Crystal	Symmetry	System	Theory	Remark	Result
Si-terminated HfSi(210) (unit cell with b < c < a) with an adsorbed layer of CH₃O	-	slab cell with a surface area of 1.07 nm²	RPBE//rev-vdW-DF2	not checked against measurements; the surface itself rearranges; at best metastable in rev-vdW-DF2; may be far too high, as forms that rebuild the surface were set aside	adlayer formation energy per adsorbate at 12.2 nm⁻², from CH₄(g), H₂O(g) and H₂(g) 1.54 eV
a-InGaZnO (In:Ga:Zn = 1:2:1)	-	O atom (of those within 4 Å) whose 1s level changes most at an O vacancy holding one H (charge +1)	HSE06 ΔSCF on r2SCAN geometries	not checked against measurements; a learned potential made the glass; some sites include a lasting rearrangement of the glass	O 1s XPS BE shift variability between sites (1 SD, n = 12) 0.36 eV
clean Mo(110) surface	-	reaction Mo(NtBu)2(NMe2)2 → Mo(NtBu)2(NMe2)* + NMe2* (Mo(NtBu)2(NMe2)2 = bis(tert-butylimido)bis(dimethylamido)molybdenum) at a full inhibitor layer of pyridine (bound by pyridine → C5H4N* + ½ H2; 4.6 per nm²), less one molecule per cell,, in-plane cell area 1.54 nm²	r2SCAN+rVV10	not checked against measurements	ΔE_r for forming the adsorbed products from the non-interacting reactants -0.22 eV
NiSi2	Fm-3m	Ni on Si's site paired with one Si vacancy	PBEsol	the same calculation in r2SCAN missed its lab check on diffusion in compounds; which defect holds an off-stoichiometry is unsure	effective formation energy at 300 °C and exact stoichiometry 1.76 eV
amorphous In-Zn oxide (In:Zn = 2:1)	-	O atom (bonded to 3 In and 1 Zn; 3.63 Å from the defect) at interstitial H (charge +1; as a hydroxyl; nearest metals Zn at 2.3 Å, In at 2.6 Å, In at 2.7 Å, In at 2.8 Å and In at 2.8 Å)	r2SCAN	not checked against measurements; a learned potential made the glass; without the cell's charged background, about 0.2 eV higher per unit of positive charge; with the core hole its sign may differ	initial-state contribution to the O 1s binding energy shift from the average over O atoms in the defect-free film 0.14 eV; O 1s BE shift (initial state only, same atom, defective minus pristine) 0.07 eV
H2O adsorbed on diamond(100)-(2×1), with one H on each dimer atom	-	coverage 0.99 per nm², intact	HSE06-D3//r2SCAN+rVV10	not checked against measurements	binding energy to the surface (negative if bound) -0.13 eV
interstitial O in amorphous InGaZnO4 (cooled at 3 K/ps)	-	at a site where it rests at charge 0 as a peroxide ion, with O bonded to Ga at 2.04 Å, Zn at 2.13 Å, In at 2.27 Å, and O bonded to In at 2.16 Å, In at 2.20 Å	HISS	a learned potential made the glass; not checked against measurements, and a related check on crystals missed; a single hole may be bound too weakly; one site in one model; includes a lasting rearrangement of the glass	(0/-) defect level below the bottom of the conduction band 0.30 eV; acceptor ionization energy (0/-) 3.10 eV
bilayer of a-SiO₂ on top of a-InGaZnO₄	-	Ga atom (bonded to 5 O at 1.86 to 2.12 Å; 5.2 Å into the amorphous InGaZnO4 from the interface) in a stack	PBEsol ΔSCF on HSE06 geometries	atoms' shifts narrowly missed their lab check; one small model of the interface	core-level shift (CLS) of Ga 2p from its mean binding energy at interior sites of the amorphous InGaZnO₄ 0.02 eV; Ga 2p binding energy shift without final-state screening, measured from the average line inside the amorphous InGaZnO₄ 0.00 eV; final-state contribution to the Ga 2p core-level shift relative to the mean line inside the amorphous InGaZnO₄ 0.02 eV
wurtzite AlN with B on 12.5% of the cation sites and La on 12.5% of the cation sites	-	stress-free, one quasi-random Al36B6La6N48 cell	PBEsol	the same calculation in r2SCAN+rVV10 missed its lab check	thickness-extensional coupling factor squared, k_t² 7.9 %
AlMe2Cl adsorbed on fluorinated rutile TiO2(110), with 5.2 terminal F and 5.2 bridging F per nm²	-	molecular adsorption, coverage 0.87 nm⁻²	r2SCAN+rVV10	the gap nearly closes, so it's sensitive to the cell and method; the surface is metastable, as it has a lower form; at best metastable, as a reacted form is lower in r2SCAN+rVV10	shortest adsorbate–surface Al–F distance 1.76 angstrom; largest Al-C bond length change upon adsorption 0.094 angstrom
zinc-doped InAs (F-43m) with a dopant concentration of 5.6×10²⁰ atoms/cm³ (3.12% of the indium replaced)	-	neutral dopants in a periodic supercell, lattice constants fixed at the undoped r2SCAN+rVV10 values, without SOC	r2SCAN	not checked against measurements	hole–dopant scattering potential (rms matrix element × cell volume) for states 0.52 Å⁻¹ apart and 0.24 eV from the band edge 28 eV Å³
gas-phase dissociative electron attachment e⁻ + Rh(EtCp)(CO)2 → Rh(EtCp)(CO)⁻ + CO	-	-	B2GP-PLYP-D3(BJ)//ωB97X-D3(BJ)	not checked against measurements	0 K thermochemical threshold energy 0.92 eV